low-density amorphous InGaZnO4 (5.24 g/cm³), In atom (bonded to 5 O; 3.31 Å from the defect) at an O vacancy holding one H (charge +1; as H on metal; the missing O was bonded to 2 Ga and 1 Zn; nearest metals Ga at 1.9 Å, Zn at 2.7 Å, Ga at 3.1 Å, Zn at 3.2 Å and Ga at 3.3 Å) | HSE06 on r2SCAN geometries (remark: such values missed their lab check, which had only other elements; a learned potential made the glass) | indium-115 quadrupolar coupling C_Q 360 MHz